First-principles data

Compound & Space group & Case & experimental value & Functional & Remark & Result \\
\hline
3R-WS2 & R3m & +2.4% uniaxial strain along [1-100], other dimensions held & unstrained WS2 (3R, R3m): smallest direct gap 2.06 eV (77 K, A exciton transition energy, exciton binding not added) & r2SCAN+D3(BJ) & - & calculated smallest valence-to-conduction band gap at the same k-point 1.801 eV \\
hexagonal MnB$_{2}$ & P6$_{3}$/mmc, no. 194 & lattice fixed to that of WB$_{2}$ & unstrained MnB2 (P6/mmm): band gap 0 eV (a metal, no gap) & DFT (r2SCAN) & - & calculated band-gap energy 0.00 eV \\
rhombohedral Cu$_{2}$Pd$_{3}$ & R$\bar{3}$m, no. 166 & pressure: 8 GPa & - & MACE-MPA-0 (machine-learned potential) & - & lowest ω$_{opt}$(Γ) (< 0 if imaginary) 62.78 1/cm \\
orthorhombic Tl$_{2}$H$_{2}$I$_{3}$Br & Fmm2, no. 42 & biaxially strained by +0.5% in the (001) plane & - & HISS & - & calculated smallest valence-to-conduction band gap at the same k-point 3.001 eV; E$_{strained}$ − E$_{unstrained}$ 0.141 meV atom⁻¹; average in-plane normal stress (+ tensile, − compressive) 0.135 GPa \\
MoAs2 & C2/m & - & - & DFT (PBEsol) & - & density of states within about 0.2 eV of the Fermi energy 0.350 states/eV per atom \\
cubic CuNiTe & F$\bar{4}$3m, no. 216 & biaxially strained by -1% in the (001) plane & - & PBEsol+DMFT & - & largest persistent d-electron local moment in the paramagnet 0.071 μB; instantaneous d-shell moment (maximum over sites) 0.927 μB; quasiparticle mass enhancement 1.200 \\
cubic InTe & Fm$\bar{3}$m, no. 225 & [001]–[110] shear strain: +3% & - & WC & - & density of states within about 0.2 eV of the Fermi energy 0.487 states/eV per atom; mean Fermi speed 9.585 10⁵ m/s \\
Sr2NF & R-3m & - & - & rev-vdW-DF2 & doubtful: it includes the strain energy of another functional's geometry & E$_{form}$ -2.01 eV per atom \\
rhombohedral Bi$_{3}$SbSe$_{3}$Te$_{3}$ & R3m, no. 160 & - & - & PET-MAD-S 1.6+D3(BJ) (machine-learned potential) & - & G$_{VRH}$ 17.78 GPa; Hill-averaged Young's modulus 45.31 GPa; elastic stiffness constant C$_{11}$ 67.75 GPa; elastic stiffness constant C$_{12}$ 21.91 GPa; elastic stiffness constant C$_{13}$ 22.71 GPa; elastic stiffness constant C$_{33}$ 39.92 GPa \\
tetragonal Ag$_{2}$Li$_{4}$La & I4/mmm, no. 139 & lattice fixed to that of LaPd$_{4}$Ag$_{2}$ & - & DFT (r2SCAN) & - & average nearest-neighbour interatomic distance 2.694 Å; average nearest-neighbor distance at the 9-coordinate Li site 2.831 Å \\
cubic ZnCaRb$_{2}$F$_{6}$ & Fm$\bar{3}$m, no. 225 & lattice fixed to that of Rb$_{2}$CaCdF$_{6}$ & - & hybrid DFT (HSE06) & - & calculated smallest valence-to-conduction band gap at the same k-point 7.879 eV \\
BiSeBr & P63mc & - & - & SCAN+rVV10 & - & E$_{form}$ -0.61 eV per atom \\
hexagonal RbBrCl$_{2}$ & P6$_{3}$/mmc, no. 194 & - & - & DFT-LDA & - & hole effective mass m$_{h}$* harmonically averaged over directions 1.910 m_e; elastic stiffness constant C$_{11}$ 14.56 GPa; elastic stiffness constant C$_{12}$ 11.40 GPa; elastic stiffness constant C$_{13}$ 11.38 GPa; elastic stiffness constant C$_{33}$ 19.35 GPa \\
trigonal ZrLiSe$_{2}$ & P$\bar{3}$m1, no. 164 & [0001] axis strained uniaxially by +0.75% & - & DFT (r2SCAN) & - & lowest ω$_{opt}$(Γ) (< 0 if imaginary) 142.6 1/cm \\
DyTi2Co2 & I4/mmm & -1.5% uniaxial strain along [100] & - & DFT (r2SCAN) & - & density of states within about 0.2 eV of the Fermi energy 1.060 states/eV per atom; spin polarisation in the vicinity of the Fermi level -36.74 %; maximum local spin moment 4.783 μB; uniaxial normal stress (compression negative) -2.199 GPa \\
monoclinic Zn$_{3}$MgSeTe$_{2}$S & Pm, no. 6 & - & - & DFT (PBEsol) & without LO-TO splitting & highest phonon wavenumber at q = 0 (without LO–TO splitting) 363 1/cm \\